Calculated properties

Within transition-state theory on optB88-vdW//r²SCAN+rVV10, HfCl4 adsorbed on a full inhibitor layer of acetylacetone (enol) (bound by Hacac + OH* → C5H7O2* + H2O; 3.6 per nm²) on a-Al2O3 with a surface OH coverage of 7.2 per nm² (1.11 nm² cell) (remark: not checked against measurements; one patch of a glass that a learned potential made; the slab has a lower form; with estimated vibrations) is found to have an Arrhenius Ea for molecular desorption at 250 °C of 1.61 eV, a log10 of the rate constant for non-dissociative desorption in s⁻¹ at 150 °C of -2.2, a log10 of the rate constant for non-dissociative desorption in s⁻¹ at 250 °C of 1.5 and a log10 of the rate constant for non-dissociative desorption in s⁻¹ at 350 °C of 4.0.